At the r2SCAN meta-GGA level, IrNb₃S₆ (P6₃22) shows a G of 80.7 GPa, an E of 196 GPa, a Poisson's ratio of 0.22, a ρ of 6.35 g/cm^3, a K of 115 GPa and an A^U of 0.03.

At the r2SCAN meta-GGA level, SrAu₄Al₄ (I4/m) shows a G of 38.5 GPa, an E of 101 GPa, a Poisson's ratio of 0.32, a ρ of 8.77 g/cm^3, a K of 91.9 GPa and an A^U of 1.8.